DFT results

Calculations on a surface As atom (bonded to 3 Ga, and to Si of the adsorbate; 0.4 Å below the adsorbate-free surface's top heavy atom) beside reacted SiHCl3 (split into Cl2HSi (on As) and Cl (on Ga)) on GaAs(110) (clean surface) (coverage 0.74 per nm²) with r2SCAN ΔSCF on r2SCAN+rVV10 geometries (remark: its lab check passed, but had no case like this; its calibration, in a metal, may not carry over; other products may be lower) yield an EB(As 3d5/2) (adsorbate-free surface E_vac = 0, calibrated to one experimental line) of 46.21 eV.